We ran vdW-DF-C09 on a rhombohedral Co$_{4}$IrRu$_{2}$(11$\bar{2}$0) slab (R3m, #160) (6.5 Å thin film) (remark: doubtful: it includes the strain energy of another functional's geometry) and found that its surface formation energy is 3.3 J/m^2.
We ran HSEsol on the (010) surface of NiCuAl (Cmcm) (11.7 Å film) (remark: doubtful: it includes the strain energy of another functional's geometry) and found that its surface formation energy is 2.3 J/m^2.
When a half-Heusler PdMgSb(110) slab (15.5 Å thin film) is calculated with HISS (remark: doubtful: it includes the strain energy of another functional's geometry), the surface formation energy is 1.0 J/m^2.
We ran HSE06 on a monoclinic HfPbO$_{3}$(110) slab (C2/m, #12) (7.5 Å thin film) and found that its surface formation energy is 0.5 J/m^2.
We ran PET-OMAD-S (machine-learned potential) on the (100) surface of YAu4 (C2/m) (10.0 Å film) and found that its surface formation energy is 1.4 J/m^2.
When a tetragonal ordered Ge$_{0.5}$Si$_{0.5}$O$_{2}$(001) slab (P$\bar{4}$2$_{1}$m, #113) (5.6 Å thin film) is calculated with r2SCAN, the surface formation energy is 1.1 J/m^2.
When a MnP-type IrSi(010) slab (6.5 Å thin film) is calculated with r²SCAN+SOC (remark: doubtful: it includes the strain energy of another functional's geometry), the surface formation energy is 2.0 J/m^2.
We ran r2SCAN on a monoclinic In$_{2}$ZnAg$_{2}$S$_{5}$(010) slab (Cm, #8) (4.0 Å thin film) and found that its surface formation energy is 0.4 J/m^2.
We ran LDA on a cubic Al$_{2}$Y$_{6}$O(111) slab (Fm$\bar{3}$m, #225) (21.8 Å thin film) (remark: doubtful: it includes the strain energy of another functional's geometry) and found that its surface formation energy is 1.3 J/m^2.
When a tetragonal Sc$_{5}$PSe$_{4}$(100) slab (I4/m, #87) (17.0 Å thin film) is calculated with PBEsol, the surface formation energy is 1.0 J/m^2.
We ran HSE06 on a wolframite-type TaGaO$_{4}$(001) slab (P2/c, #13) (7.4 Å thin film) and found that its surface formation energy is 1.5 J/m^2.
We ran r2SCAN on the (110) surface of ScIrCoSn (F-43m) (4.4 Å film) and found that its surface formation energy is 1.5 J/m^2.
We ran BEEF-vdW on a hexagonal SnCe(10$\bar{1}$0) slab (P6$_{3}$/mmc, #194) (15.1 Å thin film) (remark: doubtful: it includes the strain energy of another functional's geometry) and found that its surface formation energy is 0.7 J/m^2.
When a tetragonal MoNb$_{2}$Hf(110) slab (P4/mmm, #123) (6.8 Å thin film) is calculated with HSE06 (remark: doubtful: it includes the strain energy of another functional's geometry), the surface formation energy is 2.2 J/m^2.
When a tetragonal IrZrBa(100) slab (P4/nmm, #129) (11.7 Å thin film) is calculated with PBEsol, the surface formation energy is 1.1 J/m^2.
We ran HSE06 on a hexagonal Al$_{6}$FeGe$_{2}$(10$\bar{1}$0) slab (P$\bar{6}$2m, #189) (5.8 Å thin film) (remark: doubtful: it includes the strain energy of another functional's geometry) and found that its surface formation energy is 0.8 J/m^2.
We ran HISS on a cubic CoIrSc$_{2}$(110) slab (Fm$\bar{3}$m, #225) (4.4 Å thin film) (remark: doubtful: it includes the strain energy of another functional's geometry) and found that its surface formation energy is 1.9 J/m^2.
When the (101) surface of Ag2Cu3 (I4/mmm) (8.2 Å film) is calculated with vdW-DF-cx (remark: doubtful: it includes the strain energy of another functional's geometry), the surface formation energy is 1.8 J/m^2.
We ran PBEsol on a monoclinic Ag$_{2}$Ba$_{4}$N(010) slab (P2$_{1}$/m, #11) (11.5 Å thin film) (remark: doubtful: the cells may differ in a second way, such as a distortion that only some of them made, so their differences needn't come from the stated change) and found that its surface formation energy is 0.3 J/m^2.
We ran PBEsol on an orthorhombic SnPb$_{4}$S$_{4}$Se(010) slab (Imm2, #44) (8.9 Å thin film) and found that its surface formation energy is 0.3 J/m^2.
We ran MACE-MPA-0 (machine-learned potential) on an orthorhombic Rh$_{4}$Ir$_{5}$(001) slab (Immm, #71) (22.8 Å thin film) and found that its surface formation energy is 2.8 J/m^2.
When a rhombohedral TlSmTe$_{2}$(11$\bar{2}$0) slab (R$\bar{3}$m, #166) (4.5 Å thin film) is calculated with MACE-MPA-0 (machine-learned potential), the surface formation energy is 0.3 J/m^2.
We ran SevenNet-0 (machine-learned potential) on a monoclinic Pt$_{5}$Ta(110) slab (C2/m, #12) (14.1 Å thin film) and found that its surface formation energy is 1.6 J/m^2.
When a MoSi2-type Al$_{2}$Os(001) slab (12.4 Å thin film) is calculated with PBEsol, the surface formation energy is 2.1 J/m^2.
When a tetragonal InFeTi$_{2}$(110) slab (P4/mmm, #123) (8.2 Å thin film) is calculated with MS-B86bl (remark: doubtful: it includes the strain energy of another functional's geometry), the surface formation energy is 1.6 J/m^2.
When the (110) surface of WMoGe4 (P4/mmm) (7.0 Å film) is calculated with PBEsol, the surface formation energy is 1.9 J/m^2.
We ran PBEsol on a rhombohedral Cu$_{7}$Au$_{6}$(10$\bar{1}$1) slab (R$\bar{3}$m, #166) (8.4 Å thin film) and found that its surface formation energy is 1.3 J/m^2.
We ran SOGGA on a rhombohedral ZnYAsO(11$\bar{2}$0) slab (R$\bar{3}$m, #166) (9.8 Å thin film) (remark: doubtful: it includes the strain energy of another functional's geometry) and found that its surface formation energy is 0.9 J/m^2.
We ran HISS+SOC on a monoclinic BiAgSrSe$_{3}$(010) slab (P2$_{1}$/m, #11) (6.3 Å thin film) (remark: doubtful: it includes the strain energy of another functional's geometry) and found that its surface formation energy is 0.5 J/m^2.
When a monoclinic SrGeN$_{2}$(001) slab (P2$_{1}$/c, #14) (10.5 Å thin film) is calculated with PBEsol, the surface formation energy is 1.2 J/m^2.
When a cubic MoW$_{2}$Ta(110) slab (Fm$\bar{3}$m, #225) (9.0 Å thin film) is calculated with r²SCAN+SOC, the surface formation energy is 3.2 J/m^2.
We ran PBEsol on a tetragonal AgBO$_{2}$(110) slab (I$\bar{4}$2d, #122) (4.9 Å thin film) and found that its surface formation energy is 0.4 J/m^2.